First-principles data

NiBr2 in P21/c | r2SCAN+rVV10 | unit-cell parameter a: 5.693 Å | unit cell dimension b: 3.997 Å | lattice parameter c: 6.265 Å | theoretical density: 5.136 g/cc | mean NN distance: 2.336 Å | mean bond length at the Br site for 2-fold coordination: 2.338 Å [lab value: NiBr2 (hexagonal): density 5.098 g/cm³]
BiSr4P2 in I-42d, #122 | LDA | density of states within about 0.4 eV of the Fermi energy: 0.769 states/eV per atom